Computed values

Q: What does RPBE//r2SCAN+rVV10 give for the reaction SiH3CH3(g) → SiH3* + CH3* (dissociative adsorption; SiH3 goes to the Si rest atom and CH3 to the Si adatom) at an adatom and the nearest rest atom (bare Si and bare Si) on clean Si(111)-2×2 with adatoms (1.54 nm² cell) (remark: not checked against measurements)?
A: The adsorption energy E_ads of the reactant (negative = exothermic) is 0.13 eV and the final-state energy referenced to the separated reactants is -1.38 eV.

Task: estimate the ωB97M-V//r2SCAN+rVV10 result for the etch step (*O)2SiF(OH) + H2O(g) → (*O)SiF(OH)2 + *OH (H2O breaking the Si-O back bond) on amorphous SiO2 slab with an areal density of 4.1 OH per nm² (at a site where one Si atom starts bonded to F at 1.59, O at 1.59, O at 1.61, O at 1.63 Å, 1.45 nm² cell) (remark: not checked against measurements; one patch of a glass that a learned potential made; one site of one small amorphous model; the reference surface relaxed to a lower form; the surface is metastable, as it has a lower form).
Answer: E_ads before reaction (negative = bound) -0.77 eV, energy of reaction, separated reactants to product -0.14 eV and E_rxn at the lowest-energy site found, separated reactants → product -0.47 eV